Calculated properties

- substitutional palladium on an nickel site in a-Ni50Zr50, mean across local environments, one per site: PBEsol on r2SCAN geometries (remark: not checked against measurements; a learned potential made the glass; only 2 sites gave a value) substitution energy (against bulk Pd and bulk Ni) -0.35 eV
- Pd in place of one Mo atom 0.1 Å below the Mo/Si-terminated tetragonal MoSi2(110) surface: BEEF-vdW on rescaled rev-vdW-DF2 geometries (remark: the same calculation in rev-vdW-DF2 missed its lab check on pure metals) substitution energy (Pd taken from solid Pd, Mo returned to solid Mo) -0.72 eV, segregation energy (from the like site 4.6 Å deep, negative if this site is favored) -2.92 eV
- Ta_Ti defect at a depth of 4.2 Å in Si-terminated C49-TiSi2(021), lattice parameters a < c < b: rev-vdW-DF2 (remark: this method missed its lab check on pure metals; the real surface would probably be partly covered by its own adatoms) substitution energy (Ta taken from solid Ta, Ti returned to solid Ti) 0.54 eV, segregation energy (from the like site 4.5 Å deep, negative if this site is favored) -0.07 eV
- substitutional bismuth on an tantalum site in a-Ta50N32O18, mean across local environments, one per site: PBEsol on r2SCAN geometries (remark: not checked against measurements; a learned potential made the glass) substitution energy (against bulk Bi and bulk Ta) 3.79 eV